{"compound": "NaGe2N3(110) surface", "space_group": "Cmc2_1", "system": "10.1 Å thick layer", "method": "HSE06@PBE", "EA [eV]": 2.44}
{"compound": "Al3PAsSb(11-20) surface", "space_group": "P3m1", "system": "8.2 Å thick layer", "method": "LDA", "EA [eV]": 4.35}
{"compound": "Mg3Zn2O5(010) surface", "space_group": "Immm", "system": "4.2 Å thick layer", "method": "LDA", "EA [eV]": 3.07}
{"compound": "InGaTe2", "space_group": "P6_3mc", "system": "2D sheet, 3-layer", "method": "HSE03", "remark": "doubtful", "EA [eV]": 3.99}
{"compound": "MoSSe", "space_group": "Cm", "system": "2D sheet, 2-layer", "method": "LDA", "remark": "doubtful", "EA [eV]": 3.82}
{"compound": "6H-PbI2", "system": "2D sheet, 1L", "method": "PBE+D3(BJ)", "EA [eV]": 3.74}
{"compound": "B1 MgO(110) surface", "system": "13.5 Å thick layer", "method": "PBEsol+D3(BJ)", "EA [eV]": 2.62, "measured": "MgO (Fm-3m): electron affinity 1 eV"}
{"compound": "Li4Cl3Br(010) surface", "space_group": "C2/m", "system": "9.1 Å thick layer", "method": "HSE06@PBE", "EA [eV]": 1.43}
{"compound": "WS2", "system": "2D sheet", "method": "PBE", "EA [eV]": 3.57}
{"compound": "Na2HgO2(110) surface", "space_group": "I4/mmm", "system": "9.8 Å thick layer", "method": "HSE06@PBE", "EA [eV]": 2.80}
{"compound": "zinc-blende SnC(110) surface", "space_group": "F-43m", "system": "7.1 Å film with H-terminated surfaces", "method": "r2SCAN", "EA [eV]": 2.27}
{"compound": "zinc-blende GaP(110) surface", "system": "13.5 Å thick layer", "method": "HSE06@PBE", "EA [eV]": 4.14, "measured": "electron affinity 3.45 eV (single crystal, (110) face, cleaved surface, approximate preliminary value, photoemission)"}